phi-AgIn2, Na substituting for In (Na_In), 1 out of 16 by r2SCAN+D3(BJ)-ATM+SOC => electronic density of states near the Fermi level (within about 0.4 eV) 0.369 states/eV per atom
BaCaPtAl (R3m, #160), La substituting for Ba (La_Ba), 1 out of 7 by GGA-PBEsol => electronic density of states near the Fermi level (within about 0.4 eV) 0.898 states/eV per atom
V11Ir (Immm, #71) by r²SCAN => electronic density of states near the Fermi level (within about 0.4 eV) 1.202 states/eV per atom
Sc4Zn3Al (R-3m), neutral Sc-on-Zn antisite (site 1 of 2), 32-atom cell by HSE => electronic density of states near the Fermi level (within about 0.4 eV) 0.591 states/eV per atom
Y7Pd2Se2 (Imm2, #44) by MS-PBEl => electronic density of states near the Fermi level (within about 0.4 eV) 0.852 states/eV per atom
diplatinum silicide (Pt2Si) (I4/mmm, #139), Bi substituting for Pt (Bi_Pt), 1 out of 32 by vdW-DF2 => electronic density of states near the Fermi level (within about 0.4 eV) 0.332 states/eV per atom
Ba2AlTe4 (P21/m) by r²SCAN (remark: doubtful: the k-points may have missed a band edge, or a crossing of bands) => electronic density of states near the Fermi level (within about 0.4 eV) 0.033 states/eV per atom
NiAg11Sn4 (Pmm2, #25), In substituting for Sn (In_Sn) (site 1 of 4), 1 out of 8 by LDA => electronic density of states near the Fermi level (within about 0.4 eV) 0.329 states/eV per atom
NbW3S4Te4 (Pm), Se substituting for S (site 2 of 4), 1 in 8 by MGGAC => electronic density of states near the Fermi level (within about 0.4 eV) 0.327 states/eV per atom
MgLa2MoO6 (R-3, #148), neutral missing La atom (v_La), 30-atom supercell by r2SCAN+D3(BJ)-ATM => electronic density of states near the Fermi level (within about 0.4 eV) 0.275 states/eV per atom, spin polarisation near the Fermi level 78.66 %, net spin magnetization integrated over the cell 3 μB, largest on-site spin moment 0.888 μB
Ca2MgAu (P4/mmm, #123), neutral antisite Ca on the Mg sublattice (Ca_Mg), 32-atom supercell by HSE => electronic density of states near the Fermi level (within about 0.4 eV) 0.595 states/eV per atom
D022 niobium trialuminide, Sc substituting for Al (Sc_Al) (site 2 of 2), 1 out of 27 by GAM => electronic density of states near the Fermi level (within about 0.4 eV) 0.238 states/eV per atom
Pd2SbTe3 (P-3), neutral Te-on-Pd antisite (next to 2 Sb and 4 Te), 36-atom cell by GGA-PBEsol => electronic density of states near the Fermi level (within about 0.4 eV) 0.485 states/eV per atom
Al4NAs3 (C2, #5) by HISS => electronic density of states near the Fermi level (within about 0.4 eV) 0.055 states/eV per atom
Sc12ZrAl3 (P4/mmm, #123), neutral missing Sc atom (v_Sc) (site 3 of 5), 32-atom supercell by r²SCAN => electronic density of states near the Fermi level (within about 0.4 eV) 1.256 states/eV per atom
Ti3GaC (Cmmm, #65), neutral missing C atom (v_C), 30-atom supercell by r2SCAN+D3(BJ)-ATM => electronic density of states near the Fermi level (within about 0.4 eV) 0.742 states/eV per atom
MgPtAgGa (F-43m, #216) by r2SCAN+SOC (remark: doubtful) => electronic density of states near the Fermi level (within about 0.4 eV) 0.307 states/eV per atom
NiB (Cmcm), F substituting for B, 1 in 12 by GGA-PBEsol => electronic density of states near the Fermi level (within about 0.4 eV) 0.371 states/eV per atom
WPt6Ni (P4/mmm, #123), neutral B at an interstitial site (B_i), 32-atom supercell by GGA-PBEsol => electronic density of states near the Fermi level (within about 0.4 eV) 0.916 states/eV per atom, spin polarisation near the Fermi level -13.40 %, net spin magnetization integrated over the cell 2.386 μB, largest on-site spin moment 0.567 μB
Ca4RhAu3 (R-3m, #166), neutral antisite Rh on the Au sublattice (Rh_Au) (14-fold site), 32-atom supercell by r2SCAN+SOC => electronic density of states near the Fermi level (within about 0.4 eV) 0.432 states/eV per atom
Mg14SiSb (P-6m2, #187) by revTPSS => electronic density of states near the Fermi level (within about 0.4 eV) 0.366 states/eV per atom
Y3Mn2Ge7 (Cmmm, #65), Si substituting for Ge (Si_Ge) (site 2 of 4), 14.3% Si doping by r2SCAN+rVV10 => electronic density of states near the Fermi level (within about 0.4 eV) 0.540 states/eV per atom
cubic perovskite BaNbO3 (Pm-3m, #221) by rMS-RPBEl (remark: doubtful) => electronic density of states near the Fermi level (within about 0.4 eV) 0.287 states/eV per atom
YSi3 (I4/mmm, #139), Bi substituting for Y (Bi_Y) (12-fold site), 1 out of 8 by HSE => electronic density of states near the Fermi level (within about 0.4 eV) 0.324 states/eV per atom
Ta4NbN5 (Cm, #8), vanadium substituting for Ta (site 3 of 4), 1 out of 12 by GGA-PBEsol => electronic density of states near the Fermi level (within about 0.4 eV) 0.108 states/eV per atom
Hf2Cu2Ga (P4/mbm, #127), Li substituting for Ga (Li_Ga), 1 out of 6 by r²SCAN => electronic density of states near the Fermi level (within about 0.4 eV) 0.597 states/eV per atom
hexagonal tricopper phosphide, neutral missing Cu atom (v_Cu) (site 3 of 4), 24-atom supercell by r²SCAN => electronic density of states near the Fermi level (within about 0.4 eV) 0.172 states/eV per atom
Pt2Ag (P3, #143), neutral antisite Pt on the Ag sublattice (Pt_Ag) (next to 3 Ag and 9 Pt), 36-atom supercell by HSE => electronic density of states near the Fermi level (within about 0.4 eV) 0.607 states/eV per atom
Hf4Zr2CN5 (C2/m, #12), neutral missing N atom (v_N) (site 3 of 3), 36-atom supercell by HSEsol => electronic density of states near the Fermi level (within about 0.4 eV) 0.247 states/eV per atom
tungsten digermanide (WGe2) (I4/mmm, #139), Ag substituting for Ge (Ag_Ge), 1 out of 18 by HISS => electronic density of states near the Fermi level (within about 0.4 eV) 0.259 states/eV per atom
Sc5ZrSb6 (C2/m, #12), neutral missing Sc atom (v_Sc) (site 3 of 3), 48-atom supercell by BEEF-vdW => electronic density of states near the Fermi level (within about 0.4 eV) 0.280 states/eV per atom
Co6AgCu (C2/m, #12) by r²SCAN => electronic density of states near the Fermi level (within about 0.4 eV) 0.818 states/eV per atom, spin polarisation near the Fermi level -69.70 %, largest on-site spin moment 1.935 μB